First-principles data

compound & space group & case & method & ionization energy [eV] \\
\hline
Pb7S5Se2 (010) surface & P-1, triclinic & d_slab = 8.5 Å & r²SCAN & 4.6 \\